First-principles data

Crystal & System & Functional & Remark & Result \\
\hline
α-cristobalite SiO2(101) with 4.9 OCH3 per nm² & C atom (in C3H9Si; bonded to 3 H and Si; one of 3 alike) of reacted SiMe3(NMe2) (split into C3H9Si (on O) and C3H9N (with CH3 from the slab, with no bond to the surface)), coverage 0.61 per nm² & PBEsol ΔSCF on r²SCAN+rVV10 geometries & not checked against measurements; other products may be lower & C 1s CLS (reference: C bonded to 3 H and 1 Si in gaseous TMSDMA) -1.03 eV \\
hydroxyl-covered (0001) face of alpha-Al$_{2}$O$_{3}$ bearing 15.3 bridged OH groups per square nanometre & C atom (in C2H5Al; bonded to 3 H and Al) of the adsorbed product of the step O-AlMe2* + O → O-AlMe(CH2)* + OH (earlier: AlMe3 monomer binds at O-H and loses Me as CH4), at a coverage of 0.73/nm² & HSE06 ΔSCF on r²SCAN+rVV10 geometries & not checked against measurements; the product may have lower forms & C 1s binding energy shift relative to C bonded to 3 H and Al in gas-phase trimethylaluminum -1.87 eV \\
hydroxylated ($\bar{1}$11) face of monoclinic-phase HfO$_{2}$ bearing 2.3 terminal and 2.3 bridging OH groups per square nanometer & C atom (in C2H6Al; bonded to 3 H and Al, and to Hf of the surface) of the adsorbed product of the step O-H* + AlMe3 → O-AlMe2* + CH4, at a coverage of 0.76/nm² & HSE06 ΔSCF on r²SCAN+rVV10 geometries & not checked against measurements; the product may have lower forms & C 1s binding energy shift relative to C bonded to 3 H and Al in gas-phase trimethylaluminum -0.76 eV \\